formula  system  theory  nearest-neighbor Na–H distance [angstrom]
lone Na atom on free-standing graphene with a triangular tetravacancy (central C and its three neighbours missing) singly H-terminated at its 6 rim sites  where the adatom comes to rest  r²SCAN+rVV10  2.51